Computed values

α-cristobalite SiO₂(101) surface with a single-silanol density of 4.9 nm⁻², reaction Hf-O-H* + ZnEt2 → Hf-O-ZnEt* + C2H6 (next cycle's ligand exchange; following O-H* + HfCl4 → O-HfCl3* + HCl and then O-HfCl3* + H2O → O-HfCl2(OH)* + HCl and then O-HfCl2(OH)* + H2O → O-HfCl(OH)2* + HCl and then O-HfCl(OH)2* + H2O → O-Hf(OH)3* + HCl; the grafted Hf is bonded to one O and one OH of the surface), slab model with a 1.63 nm² lateral cell
functional: HSE06-D3(BJ)//r²SCAN+rVV10
remark: not checked against measurements
adsorption energy before reaction (negative if bound): -0.76 eV
reaction energy (from the separated reactants to the separated products): -1.26 eV
reaction energy (from the separated reactants to the separated products, at the best site found): -1.36 eV
reaction energy (from the separated reactants to the adsorbed products, before desorption): -1.55 eV
desorption energy of the gaseous product: 0.29 eV

bare bixbyite In2O3(111), ligand transfer O* + Hhfac → O-H* + hfac*, which hands hfac to a top In atom (originally bonded to 5 O), 1.78 nm² cell
functional: HSE06-D3(BJ)//r²SCAN+rVV10
remark: not checked against measurements
adsorption energy before reaction (negative if bound): -0.93 eV
reaction energy (from the separated reactants to the product): -2.10 eV
reaction energy (from the separated reactants to the product, in the surface's lowest form found): -2.17 eV

otherwise H-saturated Si(001)(2×1), reaction B2H6(g) → BH3* + BH3(g) (dissociative adsorption; one BH3 stays on the Ga atom) at the two atoms of one dimer (bare Si and bare Ga), slab model with a 2.36 nm² lateral cell
functional: HSE06-D3(BJ)//r²SCAN+rVV10
remark: not checked against measurements
adsorption energy before reaction (negative if bound): -0.43 eV
reaction energy (from the separated reactants to the separated products): 0.44 eV

clean GaAs(001)-c(4×4)β, reaction HCl(g) → Cl* + H* (dissociative adsorption) at the two atoms of one dimer (bare As and bare As), the dimer is the middle one of its block, 1.28 nm² cell
functional: rev-vdW-DF2//r²SCAN+rVV10
remark: not checked against measurements
adsorption energy before reaction (negative if bound): -0.18 eV
reaction energy (from the separated reactants to the product): 0.46 eV

AlN(0001̄)-(2×2)-Al_ad, clean surface, reaction NH3(g) → NH2* + H* (dissociative adsorption; NH2 goes to the Al adatom and H to the N rest atom) at an adatom and the nearest rest atom (bare Al and bare N), slab model with a 1.00 nm² lateral cell
functional: RPBE//r²SCAN+rVV10
remark: not checked against measurements
adsorption energy before reaction (negative if bound): -1.43 eV
reaction energy (from the separated reactants to the product): -2.73 eV

GaN(101̄0), outermost Ga atoms each bonded to one NH₂, outermost N atoms each bonded to one H, reaction N-GaMe2* + H → N-GaMe(CH2)* + H2 (hydrogen abstraction by a radical; following N-H* + GaMe3 → N-GaMe2* + CH4; the grafted Ga is bonded to one N and one NH2 of the surface), slab model with a 0.99 nm² lateral cell
functional: ωB97M-V//r²SCAN+rVV10
remark: not checked against measurements
adsorption energy before reaction (negative if bound): 0.02 eV
reaction energy (from the separated reactants to the separated products): -0.09 eV
reaction energy (from the separated reactants to the separated products, at the best site found): -0.15 eV
reaction energy (from the separated reactants to the adsorbed products, before desorption): -0.16 eV
desorption energy of the gaseous product: 0.07 eV

β-ZrF₄(100) bearing one additional ZrF₄ unit, ligand transfer F* + Hacac → acac* + HF, which hands acac to the added Zr atom (originally bonded to 6 F), periodic surface cell, 1.54 nm² in area
functional: RPBE//r²SCAN+rVV10
remark: not checked against measurements
adsorption energy before reaction (negative if bound): 0.21 eV
reaction energy (from the separated reactants to the separated products, in the surface's lowest form found): -0.10 eV

β-Si3N4(0001) with 6.0 NH2 and 6.0 NH per nm², reaction N-SiH2(NHtBu)* + NH3 → N-SiH2(NH2)* + tBuNH2 (co-reactant's ligand exchange; following N-H* + SiH2(NHtBu)2 → N-SiH2(NHtBu)* + tBuNH2; the grafted Si is bonded to one NH of the surface), 1.50 nm² cell
functional: ωB97M-V//r²SCAN+rVV10
remark: not checked against measurements
adsorption energy before reaction (negative if bound): -0.36 eV
reaction energy (from the separated reactants to the separated products): 0.12 eV
reaction energy (from the separated reactants to the adsorbed products, before desorption): -0.44 eV
desorption energy of the gaseous product: 0.56 eV